Sn2Mg2SSe3 [P3m1, no. 156]
functional: PET-OMAD-S (machine-learned potential)
formation energy from the elements: -0.7 eV atom⁻¹

PbHSeBr [P63mc, no. 186]
functional: PBEsol
formation energy from the elements: -0.5 eV atom⁻¹

PtCo3Al4 [P4/mmm, no. 123]
functional: RPA@r2SCAN
formation energy from the elements: -0.6 eV atom⁻¹

BaTiP2 [R-3m, no. 166]
functional: PET-MAD-S 1.6 (machine-learned potential)
formation energy from the elements: -1.1 eV atom⁻¹

Sr2In6Ge [P-3m1, no. 164]
functional: HSE06
formation energy from the elements: -0.3 eV atom⁻¹

Ca2Co3Au [R-3m, no. 166]
functional: HSE06
remark: doubtful
formation energy from the elements: -0.2 eV atom⁻¹

Rb3OsS4 [I4/mmm, no. 139]
functional: SCAN+rVV10
remark: doubtful: it includes the strain energy of another functional's geometry
formation energy from the elements: -0.7 eV atom⁻¹

Lu5IrIn4 [P4/mmm, no. 123]
functional: PBEsol
formation energy from the elements: -0.5 eV atom⁻¹